Task: estimate the DFT-PBEsol result for the (11-20) surface of BaCu4As2 (R-3m, #166).
Answer: work function 3.62 eV

Q: What does r²SCAN, against HSE06's band edges give for a N interstitial defect in CdZnSi2P4 (I-4, #82)?
A: The defect's donor level, below the conduction-band bottom is 1.44 eV, the defect's acceptor level, above the valence-band top is 1.26 eV and the defect's deepest level, from the nearer band edge is 0.87 eV.

Q: What does DFT-r2SCAN give for the (100) surface of YNi4P2 (P42/mnm, #136) (remark: on (100), N next to Y, H to Ni and Y)?
A: The barrier to splitting adsorbed NH3 in r2SCAN is 0.76 eV, the transition-state energy for splitting NH3 in r2SCAN is -0.397 eV and the energy of NH3's fragments side by side in r2SCAN is -0.92 eV.

Q: What does r²SCAN+rVV10 give for SrRhSb (Pnma, #62)?
A: The density is 7.41 g/cm³, the energy above competing phases is 41 meV/atom, the cohesive energy is 4.34 eV/atom and the states at Fermi level is 0.59 per eV per atom.

Task: estimate the DFT-r2SCAN result for the (100) surface of Na7Sr8Mn8SnH48 (Cm, #8) (remark: may be polar).
Answer: surface energy 0.38 J/m²

Task: estimate the DFT-r2SCAN result for the (10-1) surface of Na2CuTaSe4 (C2/c, #15).
Answer: surface energy 0.14 J/m²

Task: estimate the PBEsol, at the ground state's structure result for CsGdMgS3 (Cmcm, #63).
Answer: estimated depth of Ce³⁺'s 5d level below the conduction band 0.48 eV

Task: estimate the DFT-r2SCAN result for interstitial C in Ti5O2 (C2/c).
Answer: binding energy of one added C atom 1.55 eV, volume that one added C atom takes up 3.8 Å³ and change of the cell's net moment with one C atom added 0.00 μB